formula	system	functional	remark	mean effective coordination number of Al	mean bond length of Al [Å]	mean Bader charge of Al [e]	mean number of cations bound to F	mean bond length of F [Å]	mean Bader charge of F [e]
isolated slab with 6 metal-atom layers built from bulk ferroelectric Pca21 ZrO₂ in the (100) orientation	1×2 surface cell, polar axis c, bare, 1 Al and 1 F replacing Zr and O respectively per 51 Å² cell, dopants one cation layer beneath the surface	r²SCAN+rVV10	not checked against measurements	4.9	1.841	2.51	3	2.210	-0.86